{"compound": "Ca5LaAg4Ga2", "space_group": "I4mm", "system": "two widely spaced dopants", "method": "HSE06", "density of electronic states g(E) within roughly 0.4 eV on either side of the Fermi level [states/eV per atom]": 0.557}
{"compound": "Ru6CoAg", "space_group": "P4/mmm", "method": "LDA", "density of electronic states g(E) within roughly 0.4 eV on either side of the Fermi level [states/eV per atom]": 1.328}
{"compound": "Mg4La2PdAu", "space_group": "Amm2", "system": "Cu incorporated on the Au sublattice, 1/4 substitution", "method": "AM05", "density of electronic states g(E) within roughly 0.4 eV on either side of the Fermi level [states/eV per atom]": 0.626}
{"compound": "CrCo4", "space_group": "C2/m", "system": "neutral H interstitial, 30-atom cell", "method": "r²SCAN", "remark": "doubtful: the cells may be in different spin or electronic states, so their differences needn't come from the stated change", "density of electronic states g(E) within roughly 0.4 eV on either side of the Fermi level [states/eV per atom]": 0.929, "DOS spin polarization near EF [%]": -53.37, "total spin moment ms of the cell [Bohr magnetons]": 33.5, "largest local magnetic moment (spin contribution) [Bohr magnetons]": 2.769}
{"compound": "Hf2ScNb5C8", "space_group": "Cmmm", "system": "two widely spaced dopants", "method": "GGA-PBEsol", "density of electronic states g(E) within roughly 0.4 eV on either side of the Fermi level [states/eV per atom]": 0.294, "defect–defect interaction energy (negative if attractive) [eV]": 0.019}
{"compound": "Mg2Au4Sn", "space_group": "C2/m", "system": "neutral Sn-site vacancy, 42 atoms/cell", "method": "GGA-PBEsol", "density of electronic states g(E) within roughly 0.4 eV on either side of the Fermi level [states/eV per atom]": 0.309}
{"compound": "HgSbAs", "space_group": "P3m1", "system": "Si incorporated on the Sb sublattice, 1/9 substitution", "method": "optB86b-vdW", "remark": "doubtful", "density of electronic states g(E) within roughly 0.4 eV on either side of the Fermi level [states/eV per atom]": 0.304}
{"compound": "NbW6Mo5", "space_group": "Immm", "method": "BEEF-vdW", "density of electronic states g(E) within roughly 0.4 eV on either side of the Fermi level [states/eV per atom]": 0.496}
{"compound": "FePt3", "space_group": "P4/mmm", "system": "Mn incorporated on the Fe sublattice, 1/8 substitution", "method": "r²SCAN", "density of electronic states g(E) within roughly 0.4 eV on either side of the Fermi level [states/eV per atom]": 0.701, "DOS spin polarization near EF [%]": -4.58, "total spin moment ms of the cell [Bohr magnetons]": 0.194, "largest local magnetic moment (spin contribution) [Bohr magnetons]": 4.226}
{"compound": "Co2Ni3Si10", "space_group": "I4/mmm", "system": "Al incorporated on the Si sublattice (site 3 of 3), Al doping level: 2.5%", "method": "r²SCAN", "density of electronic states g(E) within roughly 0.4 eV on either side of the Fermi level [states/eV per atom]": 0.162}
{"compound": "Ca2ScAg3", "space_group": "P4/mmm", "method": "optPBE-vdW", "density of electronic states g(E) within roughly 0.4 eV on either side of the Fermi level [states/eV per atom]": 0.766}
{"compound": "A15 Nb3Si", "system": "Re incorporated on the Nb sublattice, 1/24 substitution", "method": "r²SCAN", "density of electronic states g(E) within roughly 0.4 eV on either side of the Fermi level [states/eV per atom]": 0.947}